Simulation summary

Task: estimate the transition-state theory on HSE06-D3(BJ)//r2SCAN+rVV10 result for the reaction PH3(g) → PH2* + H* (dissociative adsorption; PH2 goes to the In atom and H to the As atom) at two bonded surface atoms (bare In and bare As) on bare GaAs(110) (surface cell area 1.35 nm²) (remark: r2SCAN+rVV10 missed its lab check on barriers).
Answer: log10 of the rate of crossing the barrier in s⁻¹ (from the gas at 1 Torr, per free site, 400 °C) -2.3, log10 of the rate of crossing the barrier in s⁻¹ (from the gas at 1 Torr, per free site, 550 °C) -1.3 and log10 of the rate of crossing the barrier in s⁻¹ (from the gas at 1 Torr, per free site, 700 °C) -0.6

Q: What does transition-state theory on r2SCAN+rVV10 give for a single B atom adsorbed on clean TiC(100) (remark: this method missed its lab check on barriers)?
A: The rate per path of hopping in the easiest direction (25 °C) is 1.8e-11 s⁻¹, the rate per path of hopping in the easiest direction (100 °C) is 1.3e-06 s⁻¹, the rate per path of hopping in the easiest direction (250 °C) is 0.46 s⁻¹ and the rate per path of hopping in the easiest direction (400 °C) is 570 s⁻¹.

Q: What does r2SCAN give for O vacancy near the amorphous ZrO2/amorphous SiO2 interface (a-ZrO2 side, 4.7 Å from interface 2, site with 2 Zr nearest neighbors) (remark: one site in one model; the glass itself may hold the carrier; includes a wider rearrangement of the stack; not converged with the cell's size; an unsure charge correction; a lower structure may be missing; the same calculation in HSE06 missed its lab check)?
A: The transition level above valence band of amorphous ZrO2 (+2/0) is 3.69 eV.

Task: estimate the r2SCAN+rVV10//rev-vdW-DF2 result for the reaction MoHCp(CO)3* → MoH(cyclo[CCHCHCHCH])(CO)3* + H* on Mo(110) precovered with 9.1 CO per nm² (1.75 nm² surface supercell) (remark: the same calculation in rev-vdW-DF2 missed its lab check on clean surfaces' barriers; the barrier may be too high, as the path starts above the reactants' lowest state; a lower path, on which other bonds change too, may exist; it binds differently on the clean surface).
Answer: energy of the transition state less that on the clean surface, both relative to the gas 2.57 eV

Q: What does r2SCAN give for an extra La atom in ordinary-density amorphous SiO2 built by bond switching (charge +1 e, most stable site in each amorphous cell, cell-averaged) (remark: this method missed its lab check; the glass is a bond-switching model)?
A: The distance from La to its nearest atom is 2.12 Å.

Q: What does r2SCAN+rVV10//rev-vdW-DF2 give for HCOOH* → COOH* + H* on Ir(211) already carrying 1.8 × 10¹⁴ CH2CHCH2/cm² (1.09 nm² surface supercell) (remark: not checked against measurements)?
A: The reaction energy (each species adsorbed separately) is -1.02 eV.

Task: estimate the HSE06 on r2SCAN geometries result for an O atom (bonded to 1 Ga and 3 Zn; 3.98 Å from the defect) at interstitial H (charge -1; as a hydroxyl; nearest metals Zn at 2.2 Å, Zn at 2.4 Å, Zn at 2.4 Å, Zn at 2.4 Å and Zn at 2.7 Å) in amorphous Ga-Zn mixed oxide with a molar Ga-to-Zn ratio of 1:2 (remark: such values missed their lab check; a learned potential made the glass; metals trap two of the electrons, and in HSE06 such forms are almost never as stable as charge +1; includes a lasting rearrangement of the glass).
Answer: quadrupole coupling C_Q of ¹⁷O -3.26 MHz

Q: What does harmonic transition-state theory on r2SCAN+rVV10//rev-vdW-DF2 give for the reaction SiH2F* → SiHF* + H* on Si-terminated ZrSi2(021) (axes c < a < b) (remark: the same calculation in rev-vdW-DF2 missed its lab check on barriers)?
A: The log10 of the forward rate constant in s⁻¹ (200 °C) is 7.7, the log10 of the forward rate constant in s⁻¹ (300 °C) is 8.6, the log10 of the forward rate constant in s⁻¹ (400 °C) is 9.2 and the log10 of the backward rate constant in s⁻¹ (300 °C, per site at unit coverages) is 5.0.

Task: estimate the PBEsol on r2SCAN+rVV10 geometries result for a substrate-free HfO2 film with a thickness of 6 cation layers, cut parallel to the (111) plane of the polar Pca21 crystal (polar axis c, with 1 × (OH⁻ added on the positive face and H⁺ added on the negative face), doped with 1 Al for Hf and 1 interstitial H per 45 Å² cell, dopants in the outermost cation layer at the polarization's negative face) (remark: not checked against measurements; includes a lasting rearrangement of the host).
Answer: solution energy (taking up corundum and H2O and giving off monoclinic HfO2) -0.308 eV per Al

Q: What does rev-vdW-DF2 give for an ordered monolayer of the thiol C4H10S (R-SH → RS* + H*, R = butyl, H* on a surface anion) on bare La2O3(0001) in its hexagonal polymorph (remark: this kind of calculation missed its lab check; at one density or more, includes a rearrangement of the surface)?
A: The packing density with the lowest energy per molecule (out of 2.99, 3.74 and 4.99) is 3.74 molecules/nm².

Task: estimate the r2SCAN result for an In atom (neighbours O at 2.09, 2.12, 2.17, 2.23, 2.26 and 2.35 Å; nearest metal In at 3.21 Å) in a-In–Ga–Zn–O with cation ratio In:Ga:Zn = 2:1:3 (pristine structure from quench run 7) (remark: not checked against measurements; a learned potential made the glass).
Answer: initial-state In 1s binding-energy shift (relative to its element's mean in the defect-free film) -0.31 eV

Q: What does RPBE//r2SCAN+rVV10 give for the reaction Cu* + dmpe(g) → Cu(dmpe)* (dmpe = 1,2-bis(dimethylphosphino)ethane) at a top Cu atom (originally bonded to 3 Cl) on CuCl(110) (1.60 nm² cell) (remark: not checked against measurements; the whole slab distorted, so it may not be the real surface)?
A: The reaction energy of the ligand's uptake is -0.83 eV.